DFT results

K5Sr2As3 (I4/mmm) by PBE0 → calculated band gap 1.38 eV
PdNi (P-6m2, #187), +1.5% biaxial strain in the (10-10) plane by MEAM (force field) → energy relative to the unstrained cell 5.091 meV/atom, mean in-plane stress, positive in tension 4.014 GPa
rhombohedral potassium niobate (R3m, #160), +1.6% biaxial strain in the (0001) plane, other dimensions held by WC → hole mass (harmonic mean over directions) 1.755 m_e
In3AlP2As2 (Cm), +1% biaxial strain in the (001) plane by DFT-PBEsol → longest distance from In to its first shell of neighbours 2.660 Å, strain normal to the (001) plane -0.906 %